[r2SCAN] Ti6ON5 (C2/m): nearest-neighbour Ti–N distance = 2.01 Å, nearest-neighbour Ti–O distance = 2.21 Å
[r2SCAN] Ti3Ni4Al (P4/mmm): nearest-neighbour Ti–Ni distance = 2.56 Å, nearest-neighbour Ni–Al distance = 2.57 Å
[r2SCAN] ZrTa2Rh (P4mm): nearest-neighbour Ta–Rh distance = 2.78 Å, NN Ta–Ta separation = 2.83 Å, nearest-neighbour Zr–Rh distance = 2.87 Å
[r2SCAN] Tl6TeO6 (R-3): nearest-neighbour Te–O distance = 1.95 Å, nearest-neighbour Tl–O distance = 2.47 Å
[r2SCAN] half-Heusler HfCoAs: nearest-neighbour Co–As distance = 2.50 Å, nearest-neighbour Hf–Co distance = 2.50 Å
[r2SCAN] UPdSb (P63/mmc): nearest-neighbour Pd–Sb distance = 2.67 Å, nearest-neighbour U–Pd distance = 3.29 Å
[r2SCAN] Sr2LaPaN4 (P2/m): nearest-neighbour Pa–N distance = 2.26 Å, nearest-neighbour La–N distance = 2.57 Å, nearest-neighbour Sr–N distance = 2.67 Å
[r2SCAN] PtCu5Zn4 (C2/m): nearest-neighbour Cu–Zn distance = 2.52 Å, NN Cu–Cu separation = 2.61 Å, nearest-neighbour Pt–Cu distance = 2.61 Å
[r²SCAN+U] Co2Mn3Sn(PO4)6 (P1): nearest-neighbour P–O distance = 1.48 Å, nearest-neighbour Mn–O distance = 1.85 Å, nearest-neighbour Sn–O distance = 1.99 Å, nearest-neighbour Co–O distance = 2.03 Å
[r2SCAN] Y7Ir2S2 (Imm2): nearest-neighbour Y–Ir distance = 2.80 Å, nearest-neighbour Y–S distance = 2.88 Å
[r2SCAN] Sr3Au9Ga2 (Immm): nearest-neighbour Au–Ga distance = 2.62 Å, NN Au–Au separation = 2.76 Å, nearest-neighbour Sr–Au distance = 3.24 Å
[r2SCAN] Ra3In2MoO9 (P-3m1): nearest-neighbour Mo–O distance = 1.94 Å, nearest-neighbour In–O distance = 2.10 Å, nearest-neighbour Ra–O distance = 2.90 Å
[r2SCAN] CaCu4Ga (P-6m2): NN Cu–Cu separation = 2.48 Å, nearest-neighbour Cu–Ga distance = 2.50 Å, nearest-neighbour Ca–Cu distance = 2.97 Å
[r2SCAN] ZrW5Mo6 (Immm): nearest-neighbour W–Mo distance = 2.69 Å, nearest-neighbour Zr–Mo distance = 2.78 Å
[r2SCAN] SrScPd2Al4 (Amm2): nearest-neighbour Pd–Al distance = 2.52 Å, nearest-neighbour Sc–Pd distance = 2.80 Å, nearest-neighbour Sr–Pd distance = 2.83 Å
[r2SCAN] MgZr4InC2 (P-6m2): nearest-neighbour Zr–C distance = 2.30 Å, nearest-neighbour Zr–In distance = 3.18 Å, NN Mg–Mg separation = 3.35 Å
[r²SCAN+rVV10] Pd3As2S8 (P-3m1): nearest-neighbour As–S distance = 2.04 Å, nearest-neighbour Pd–S distance = 2.35 Å
[r2SCAN] Pt4GeSi (P4/mmm): nearest-neighbour Pt–Si distance = 2.47 Å, nearest-neighbour Pt–Ge distance = 2.55 Å
[r2SCAN] MgIrPdSn (F-43m): nearest-neighbour Ir–Sn distance = 2.76 Å, nearest-neighbour Mg–Ir distance = 2.76 Å, nearest-neighbour Mg–Pd distance = 2.76 Å
[r2SCAN] Hf2IrAu3 (P4mm): nearest-neighbour Hf–Ir distance = 2.79 Å, nearest-neighbour Hf–Au distance = 2.80 Å, NN Au–Au separation = 2.84 Å, nearest-neighbour Ir–Au distance = 2.84 Å
[r2SCAN] CaNbAl11 (C2/m): NN Al–Al separation = 2.65 Å, nearest-neighbour Nb–Al distance = 2.66 Å, nearest-neighbour Ca–Al distance = 3.30 Å
[r2SCAN] Nb2VFe3 (P63/mmc): NN Fe–Fe separation = 2.41 Å, nearest-neighbour V–Fe distance = 2.48 Å, nearest-neighbour Nb–V distance = 2.86 Å
[r²SCAN+rVV10] scheelite-type NH4TcO4: nearest-neighbour N–H distance = 1.03 Å, nearest-neighbour Tc–O distance = 1.72 Å
[r2SCAN] CaAlF5 (P212121): nearest-neighbour Al–F distance = 1.75 Å, nearest-neighbour Ca–F distance = 2.19 Å
[r²SCAN+rVV10] Rb2La2US6 (C2/m): nearest-neighbour U–S distance = 2.71 Å, nearest-neighbour La–S distance = 2.88 Å, nearest-neighbour Rb–S distance = 3.36 Å
[r2SCAN] Ta3CrGa2C2 (P3m1): nearest-neighbour Cr–C distance = 2.02 Å, nearest-neighbour Ta–C distance = 2.16 Å, nearest-neighbour Cr–Ga distance = 2.73 Å, nearest-neighbour Ta–Ga distance = 2.80 Å
[r2SCAN] Y3IrAu2 (P4/mmm): nearest-neighbour Y–Ir distance = 2.98 Å, nearest-neighbour Y–Au distance = 3.08 Å
[r2SCAN] TaFe2 (P63/mmc): NN Fe–Fe separation = 2.39 Å, nearest-neighbour Ta–Fe distance = 2.80 Å
[r²SCAN+U] CsRb2PuBr6 (P21/c): nearest-neighbour Pu–Br distance = 2.87 Å, nearest-neighbour Rb–Br distance = 3.43 Å, nearest-neighbour Cs–Br distance = 3.50 Å
[r2SCAN] Na3Rh2VS6 (C2/m): nearest-neighbour Rh–S distance = 2.41 Å, nearest-neighbour V–S distance = 2.46 Å, nearest-neighbour Na–S distance = 2.80 Å
[r²SCAN+rVV10] Ca5Ag2N2 (C2/m): nearest-neighbour Ca–N distance = 2.19 Å, NN Ag–Ag separation = 2.66 Å
[r²SCAN+U] LaCu3Mn4O12 (Im-3): nearest-neighbour Mn–O distance = 1.94 Å, nearest-neighbour Cu–O distance = 1.96 Å, nearest-neighbour La–O distance = 2.58 Å